| formula | space group | system | method | remark | result |
|---|---|---|---|---|---|
| single In atom adsorbed on bare Si(100) in the p(2×2) asymmetric-dimer reconstruction | - | - | HSE06+D3(BJ)//r2SCAN+rVV10 | the same calculation in r2SCAN+rVV10 missed its lab check on metal adatoms; D3's coefficients switch near this geometry; may depend on the cell and k-mesh | Eb of the adatom relative to the free atom (negative = bound) -2.665 eV |
| amorphous In-Ga-Zn oxide (In:Ga:Zn = 5:1:6) | - | Zn atom (bonded to 4 O and 1 H; to 5 O without the defect; 1.68 Å from the defect) at an O vacancy with one H 2.5 Å away (charge -1; as H on metal; the missing O was bonded to 2 In and 2 Zn; the metals nearest to the vacant site are In at 1.6 Å, In at 1.9 Å, In at 2.5 Å, Zn at 2.5 Å and Zn at 2.8 Å) | r2SCAN meta-GGA | such values missed their lab check; a learned potential made the glass; it may ionize in a larger cell; metals trap two of the electrons, and in HSE06 such forms are almost never as stable as charge +1; includes a lasting rearrangement of the glass | ⁶⁷Zn NMR quadrupolar coupling parameter C_Q 12.1 MHz; asymmetry parameter η of the electric field gradient tensor 0.54 |
| hydrolytic Si–O bond cleavage in the titanium silicate cluster SiF3-OTi(OH)3 with aqueous H3O⁺ as the acid | - | associative pathway, 3 additional explicit waters, etchant concentration 1 mol/L | ωB97M-V/SMD//B3LYP-D4 | this method missed its lab check; includes the metal's uptake of water; the metal may hold too few waters; forms with a further bridge, which can be much lower, were left out | reactant-complex free energy at 25 °C, referenced to the free reactants -6.5 kJ/mol; Gibbs free energy of the first transition state (Si-O bond formation) relative to the separated reactants at 25 °C 15.0 kJ/mol; ΔG(INT1, adduct) at 25 °C relative to separated reactants 8.7 kJ/mol; ΔG‡(TS2, H transfer) measured from the separated reactants at 25 °C 16.0 kJ/mol; G_rel of intermediate 2 (adduct, 25 °C, reference: reactants at infinite separation) 6.1 kJ/mol; ΔG‡ for Si-O bond cleavage via TS3 measured from the separated reactants at 25 °C 30.3 kJ/mol |
| reaction CN* → C* + N* on Al/Cu-terminated θ-CuAl2(101) | - | - | optB88-vdW//rev-vdW-DF2 | the same calculation in rev-vdW-DF2 missed its lab check; the saddle has no imaginary mode on a rigid slab; the surface itself rearranges | ETS − EIS, with the adsorbed reactant as initial state 1.37 eV |
| hydroxylated anatase TiO2(001) surface (4.7 terminal OH/nm²) | - | C atom (in C2H5O; bonded to 3 H and C) of the adsorbed product of the step OH* + EtOH → OEt* + H2O, coverage = 0.78/nm2 | PBEsol ΔSCF on r2SCAN+rVV10 geometries | not checked against measurements; the real surface's full reconstruction is left out; the product may have lower forms | core-level shift of C 1s with respect to the C bonded to 3 H and C in gaseous ethanol -0.73 eV |
| the aqueous cleavage of the Si-O bond of Si(CH3)2-O in the ring Si(CH3)2O(SiH2O)3 (a cluster model of a low-k organosilicate) by acid hydrolysis with H3O⁺ | - | 3 further explicit waters, etchant at 1 mol/L, associative path | PBE0-D3(BJ)/SMD//B3LYP-D4 | this method missed its lab check; a structure keeps a stray imaginary mode; probably too high, as the hydronium must stay beside the bond | free energy ΔG of the reaction intermediate referenced to infinitely separated reactants (adduct, 25 °C) 103.7 kJ/mol |
| 4-layer GaSe slab in the AbbA/CaaC/AbbA/BaaB stacking order | - | stacking sequence read from the bottom up, capital letters denote anions | rev-vdW-DF2 | not checked against measurements | atom-averaged electrostatic potential of layer 2 minus that of layer 1 (counting from the bottom) 38.5 mV; atom-averaged electrostatic potential of layer 3 minus that of layer 2 (counting from the bottom) -25.9 mV; atom-averaged electrostatic potential of layer 4 minus that of layer 3 (counting from the bottom) -12.3 mV |
| monoclinic HfO2 | P21/c | Ba on Hf's site next to Ta on Hf's site, charge -2, spin 1/2, about C1 symmetry, nucleus: Hf with 7 O at 2.04 to 2.23 Å, 3.38 Å from the atom with the most spin | PBEsol on HSE06 geometries | - | net spin within the atom's Voronoi cell 0.011 electrons |
| RhF6* decomposition to RhF5* + F* over Al/Rh-terminated RhAl(110) with 15.8 atoms/nm² of predeposited rhodium | - | 1.01 nm² of surface per periodic cell | rev-vdW-DF2 | this method missed its lab check on clean surfaces' barriers; the surface itself rearranges; the program warned about an electronic state | ETS − EIS, with the adsorbed reactant as initial state 0.30 eV |
| α-AlF3(01-12) at the hexacoordinated surface site | - | reaction Al(tfac)3* → Al vacancy + Al(tfac)3(g) (tfac = trifluoroacetylacetonate) at a top Al atom (originally bonded to 6 F), simulation cell with a 1.92 nm² cross-section parallel to the surface | rev-vdW-DF2//r2SCAN+rVV10 | not checked against measurements; a state may be metastable | energy required for desorption of the etch product 2.94 eV |
| ABC-type thermal ALD of Rh on Rh(100) (A = [RhCl(CO)2]2, B = O2, C = H2) | - | doses: 10 Pa for 2 s then 100 Pa for 10 s then 100 Pa for 10 s, with 5 s purges | a mean-field microkinetic model on optB88-vdW//rev-vdW-DF2 (worse than guessing on published processes) | this model missed its lab check; the model has no sink for the precursor's carbon, so any that stays limits growth; saturation is unsure, as dense layers rebuild the surface; self-limited growth | net Rh atom uptake per ALD cycle at 100 °C 8.1 atoms/nm²; net Rh atom uptake per ALD cycle at 200 °C 8.3 atoms/nm² |
| pristine Ir(111) | - | band of the bend of CH bonded to two C and Ir (mixed with the C-C stretch of CH bonded to two C and Ir; bend of CH bonded to two C and Ru; the 3rd highest in wavenumber of 5 such; 2 modes per cell) at the reacting site after the step RuCp2 → Ru(C5H5)* + C5H5*, cell covering 1.0 square nanometres | DFT (PBEsol) | not checked against measurements; the product may have lower forms | IR intensity per cell with the field normal to the surface 0.0 km/mol |